{"formula": "tetragonal FrRb2TaTe4", "sg": "No. 112", "case": "P222 order with 33% unlike pairs", "xc": "PET-MAD-S 1.6 (machine-learned potential)", "largest normal-mode wavenumber at the simulation cell's Brillouin-zone center [cm⁻¹]": 216.3, "ΔE relative to the I-42m configuration [meV atom⁻¹]": 8.737}